Calculated properties

## a shorted capacitor of wurtzite Al0.67Sc0.33N (0001) between Ru(0001) electrodes, 8 cation planes thick, ordered alloy with zigzag chains of the rarer cation, hcp Ru strained to fit the film, abrupt single-domain model, with 1/3 N added for each outermost cation at its top interface, polarized away from the top interface
LDA on r2SCAN+rVV10 geometries results
remark: not checked against measurements
change in the top electron barrier on going from the stoichiometric to the off-stoichiometric interface: 0.49 eV

## shorted metal/AlN/metal structure ((0001)-oriented wurtzite film, Ru(0001) electrodes), 8 cation planes thick, hcp Ru strained to fit the film, abrupt single-domain model, with 1/3 N removed for each outermost cation at its top interface, polarized away from the top interface
PBEsol on r2SCAN+rVV10 geometries results
remark: not checked against measurements; sensitive to the k-mesh in the reference capacitor
change in the top electron barrier on going from the stoichiometric to the off-stoichiometric interface: -0.61 eV

## short-circuited RuAl(110)/Hf₀.₅Zr₀.₅O₂(001)/RuAl(110) capacitor with a ferroelectric Pca2_1 film, 8 cation planes, ordered alloy, CsCl-type RuAl matched to film, abrupt, single domain, P from cubic fluorite, F added at 1/2 per outermost cation at the top interface, polarized away from the top interface
RPBE on r2SCAN+rVV10 geometries results
remark: not checked against measurements
change in the top electron barrier on going from the stoichiometric to the off-stoichiometric interface: -0.08 eV

## polar Pca2_1 Hf₀.₅Zr₀.₅O₂(001) slab between the (110) faces of two tungsten electrodes shorted together, 8 cation planes thick, ordered alloy, bcc W strained to fit the film, single domain, polarization counted from cubic fluorite, with Ga in place of all the outermost cations and 1/2 O removed for each outermost cation at its top interface, polarized toward the top interface
LDA on r2SCAN+rVV10 geometries results
remark: not checked against measurements; an interface reacted
change in the top electron barrier on going from the stoichiometric to the off-stoichiometric interface: -0.11 eV

## a shorted capacitor of polar (Pca21) HfO2 (001) between Ti-ended TiN(111) electrodes, 8 cation planes thick, rock-salt TiN strained to fit the film, abrupt single-domain model, polarization counted from cubic fluorite, with 1/2 O added and 1/2 H added for each outermost cation at its top interface, polarized away from the top interface
RPBE on r2SCAN+rVV10 geometries results
remark: not checked against measurements
change in the top electron barrier on going from the stoichiometric to the off-stoichiometric interface: -0.02 eV

## short-circuited Mo(110)/wurtzite Al₀.₆₇Sc₀.₃₃N(0001)/Mo(110) capacitor, 8 cation planes thick, ordered alloy with zigzag chains of the rarer cation, bcc Mo strained to fit the film, single domain, with 1/3 O added for each outermost cation at its top interface, polarized toward the top interface
LDA on r2SCAN+rVV10 geometries results
remark: not checked against measurements; an interface reacted
change in the top electron barrier on going from the stoichiometric to the off-stoichiometric interface: -0.18 eV

## Pt(111)/Pca2_1-Hf₀.₅Zr₀.₅O₂(111)/Pt(111) junction in short circuit, 6 cation planes thick, ordered alloy, fcc Pt strained to fit the film, abrupt single-domain model, polarization counted from cubic fluorite, with 1/2 N added for each outermost cation at its top interface, polarized toward the top interface
r2SCAN+rVV10 results
remark: not checked against measurements; an electrode reconstructed; an electrode reconstructed in the reference capacitor
change in the top electron barrier on going from the stoichiometric to the off-stoichiometric interface: -0.31 eV

## slab of Pca2_1 Hf₀.₅Zr₀.₅O₂(001) in contact on both sides with the Si face of short-circuited CoSi₂(001) electrodes, 8 cation planes thick, ordered alloy, fluorite-type CoSi2 strained to fit the film, abrupt single-domain model, polarization counted from cubic fluorite, with 1/2 O added for each outermost cation at its top interface, polarized toward the top interface
TASK on r2SCAN+rVV10 geometries results
remark: not checked against measurements; the electrode is strained by up to 5.1%
change in the top electron barrier on going from the stoichiometric to the off-stoichiometric interface: -0.55 eV